r²SCAN gives SrPtAs (P6̄m2) a mean Bader atomic volume of strontium of 18.6 Å^3, a mean Bader atomic volume of platinum of 27.8 Å^3 and a mean Bader atomic volume of arsenic of 24.5 Å^3.
r2SCAN+rVV10 predicts that C₂₀H₁₃Cl₂N₃ (P1̄) has a formation energy per atom of 0.01 eV per atom.
r²SCAN predicts that YIrPO (P4/nmm) has a bare intraband plasma frequency ħω_p of 3.67 eV, a lowest of the three principal unscreened plasma energies of 0.64 eV, a lowest plasmon energy ħω_pl of 4.63 eV, an interband threshold energy E_ib of 0.57 eV, an energy width of the transparent range above the plasmon of 0.00 eV and a solar absorptance of an opaque sample of 63 %.
r²SCAN gives KSb₂O₄H₂Te₂ (R3̄) a nearest-neighbour bond length d(O–H) of 0.98 Å, a nearest-neighbour bond length d(Sb–O) of 2.00 Å, a nearest-neighbour bond length d(K–O) of 2.75 Å and a Te–Te nearest-neighbor distance of 2.80 Å.
r²SCAN predicts that Tb₃O₂(SeO₃)₂Cl (Pnma) has an E(VB) − E(VB−1) of 0.00 eV.
r²SCAN gives YIrGa6 (P4/mmm) a R at λ = 450 nm of 55 %, a R at λ = 550 nm of 59 %, a R at λ = 633 nm of 58 % and a R at λ = 650 nm of 57 %.
r²SCAN gives Mg₂IrCu (Fm3̄m) a second-order elastic constant C11 of 118 GPa, a second-order elastic constant C12 of 113 GPa and a second-order elastic constant C44 of 88.0 GPa.
r2SCAN+rVV10 predicts that SrLa₅Sb₆ (C2/m) has a nearest-neighbour bond length d(La–Sb) of 3.22 Å and a nearest-neighbour bond length d(Sr–Sb) of 3.33 Å.